{"compound": "LiGa2Al", "space_group": "P4/mmm", "system": "(111) surface", "method": "r2SCAN", "work function [eV]": 4.04}
{"compound": "K₂ZnSb", "space_group": "R3m, rhombohedral", "method": "r2SCAN, for the best-conducting or the mean polarisation", "remark": "above a zero of ε1 at 0.82 eV that is too damped to count", "lowest plasmon energy for the most conductive or the average polarisation [eV]": 8.34}
{"compound": "Mn₂CoSn", "space_group": "Imm2, orthorhombic", "method": "r2SCAN", "shear modulus G [GPa]": 42, "Young modulus [GPa]": 111}
{"compound": "rhombohedral LaAlO₃", "space_group": "R3̄c, rhombohedral", "system": "temperature: 300, grain: 20", "method": "Boltzmann equation in PET-MAD, on a structure that the potential relaxed and DFT didn't", "mean phonon thermal conductivity κ_ph at 300 K and 20 nm grain size from the Boltzmann transport equation with a machine-learned interatomic potential [W/m-K]": 7.54}
{"compound": "La₆YCd", "space_group": "R32, rhombohedral", "method": "r2SCAN", "ρ_ph(300 K) along the best-conducting direction (r2SCAN) [μΩ·cm]": 287.51, "ρ_max/ρ_min over crystal directions in r2SCAN": 1.04, "r2SCAN electron-phonon resistivity at 77 K in the Ziman approximation [μΩ·cm]": 69.16, "temperature coefficient of the phonon-limited resistivity at 300 K in r2SCAN [% per K]": 0.338, "τ_Drude (300 K, r2SCAN) [fs]": 2.8, "intraband plasma energy at the r2SCAN level [eV]": 2.46}
{"compound": "TaNbN₂", "space_group": "P6₃mc, hexagonal", "method": "r2SCAN", "mean atomic volume [Å³ per atom]": 10.8}
{"compound": "BeAl₂SiO₆", "space_group": "P1̄, triclinic", "method": "r2SCAN", "E_f [eV/atom]": -3.13}
{"compound": "RuB", "space_group": "P-6m2", "method": "r2SCAN", "spectral width of the hyperbolic region [eV]": 0.27, "metric chroma (C*)": 4, "CIE 1976 lightness (L*)": 73, "color coordinate a*": 2, "b* value": 4, "minimum plasma energy over polarizations [eV]": 3.77}
{"compound": "Cu2SiTe3", "space_group": "Pnma", "system": "temperature: 900, bands: hse06, carriers: holes, doping: 19", "method": "r2SCAN's bands fitted to HSE06's (with spin-orbit coupling)", "band gap used in the calculation (HSE06 with spin-orbit coupling) [eV]": 1.05}
{"compound": "MgRhIn", "space_group": "Fdd2", "method": "r2SCAN", "net magnetization [μB/atom]": 0.00}
{"compound": "Hf₂ZrB₄P", "space_group": "P6̄m2, hexagonal", "method": "r2SCAN", "E_f [eV/atom]": -1.06}
{"compound": "LiMg₄InSi", "space_group": "P4/mmm, tetragonal", "method": "r2SCAN", "spectral width of the hyperbolic region [eV]": 0.00, "metric chroma (C*)": 9, "CIE 1976 lightness (L*)": 82, "color coordinate a*": 1, "b* value": -9, "minimum plasma energy over polarizations [eV]": 1.88}